Simulation summary

crystal & space group & method & volume-normalized absorption cross section of a small nanosphere in water (400–700 nm) [μm²/μm³] & volume-normalized absorption cross section of a small nanosphere in water (700–1350 nm) [μm²/μm³] \\
\hline
Nb3GaN & Cmcm & r2SCAN & 12 & 4.1 \\